formula	theory	remark	Br-Si distance in the transition state (breaking bond) [Å]	magnitude of the transition state's imaginary frequency (rigid slab) [cm-1]	net Bader charge on the adsorbate in the transition state [e]	zero-point correction to the forward barrier [eV]
Br loss from SiBr2I2* to give SiBrI2* and Br* on the Si-terminated (210) facet of TiSi (axis convention b < c < a)	rev-vdW-DF2	an earlier saddle may be higher; it probably has a faster way to split; the saddle is mainly another motion than the bond's breaking	2.93	29	-0.95	-0.01
elementary step SiBrI2* → SiI2* + Br* on Si-terminated MoSi2(10-11) (hexagonal phase)	rev-vdW-DF2	the surface itself rearranges	2.88	101	-0.51	-0.02
cleavage of bromine from surface-bound SiBr3I, with SiBr2I and Br both staying adsorbed, on C54-TiSi2(111) terminated by silicon	rev-vdW-DF2	-	2.46	55	-0.34	-0.02
loss of one Br atom from adsorbed SiHBr3 to the surface, forming SiHBr2* and Br*, on Si-terminated TaSi2(10-12)	rev-vdW-DF2	a lower path, on which other bonds change too, may exist	2.35	47	-0.18	-0.04